First-principles data

first transition state in the aqueous cleavage of the Si-B bond of SiF3-BH3⁻ (a cluster model of boron-doped silicon) by HF, 3 further explicit waters, etchant at 1 mol/L, associative path; at this point: Si-F forms and H transfer; ωB97M-V/SMD//B3LYP-D4; Si-B Wiberg bond order (bond to the leaving group) 0.97; intrinsic atomic orbital charge on the central Si 1.73 e; intrinsic atomic orbital charge on the leaving B -0.83 e; Si-F Wiberg bond order (forming bond) 0.27